Simulation summary

Crystal	Symmetry	System	Method	Maximum power factor divided by relaxation time at 300 K [×10¹⁰ W/(m K² s)]	Maximum power factor divided by relaxation time at 600 K [×10¹⁰ W/(m K² s)]	Maximum power factor divided by relaxation time at 900 K [×10¹⁰ W/(m K² s)]
AgHg2InTe4	I-42m	electrons	HSE06 + SOC	0.62	1.9	4.0
triclinic magnesium pyroborate	-	conduction electrons	HSE06 + SOC	3.0	8.3	15